Calculated properties

wurtzite GaN, Ga monovacancy adjacent to interstitial H, charge -2; r²SCAN (remark: such values missed their lab check, which had only other elements); initial-state Ga 2p binding-energy shift from the perfect crystal (mean over 3 atoms 2.8 Å from the defect's centre): -0.54 eV; initial-state Ga 2p binding-energy shift from the perfect crystal (one atom 3.1 Å from the defect's centre): -1.02 eV; initial-state Ga 2p binding-energy shift from the perfect crystal (mean over 3 atoms 3.2 Å from the defect's centre): -1.07 eV; initial-state Ga 2p binding-energy shift from the perfect crystal (mean over 2 atoms 3.4 Å from the defect's centre): -1.08 eV; initial-state Ga 2p binding-energy shift from the perfect crystal (mean over 2 atoms 3.5 Å from the defect's centre): -1.10 eV